crystal & space group & case & theory & γ$_{surf}$ [J m⁻²] \\
\hline
Na3BI6 & C2/m & (110) surface & r2SCAN & 0.1 \\
VSI & C2/m & (100) surface & r2SCAN+rVV10 & 0.1 \\
MgHgSe$_2$ & #122 & (1 0 1) face & r2SCAN+rVV10 & 0.6 \\
TcRu$_3$ & #194 & (10$\bar{1}$0) face & r2SCAN & 3.0 \\